DFT results

Crystal	Space group	Case	Theory	Shortest He-Si distance [Å]	Shortest He-Ti distance [Å]	Distance of He from the nearest ideal Si site [Å]	Length of He's hop [Å]
TiSi2	Cmcm	He(i) migration, at the highest-energy saddle point for 3D diffusion, He coordinated by 4 Si and 1 Ti	r²SCAN	1.93	1.99	1.43	2.84